{"compound": "amorphous HfO2 film surface with an areal OH density of 6.7/nm²", "system": "reaction [C6H5O3P]H* + Hf(NMe2)4 → [C6H5O3P]Hf(NMe2)3* + HNMe2 (Hf(NMe2)4 = tetrakis(dimethylamido)hafnium) at a full inhibitor layer of phenylphosphonic acid (bound by PhPO3H2 + OH* → PC6H5O3* + H* + H2O; 3.3 per nm²), 1.19 nm² slab cell, gas phase at 10 Pa", "method": "transition-state theory on ωB97M-V//r2SCAN+rVV10", "remark": "not checked against measurements; one patch of a glass that a learned potential made; the separated products may be too high; with estimated vibrations", "log10 of the rate constant of desorption of the gaseous product in s⁻¹ (250 °C)": 12.0}
{"compound": "bare TiN(100)", "system": "Mo(CO)6 adsorbed on a full inhibitor layer of N,N-dimethylaniline (bound by PhNMe2 → C8H10N* + ½ H2; 2.2 per nm²), 1.78 nm² cell", "method": "r2SCAN+rVV10", "shortest distance from the molecule's O to an inhibitor's H [Å]": 2.64, "height of the precursor's Mo above the undisturbed layer's top heavy atom [Å]": 2.7, "net Bader charge of the adsorbed molecule [e]": -0.04}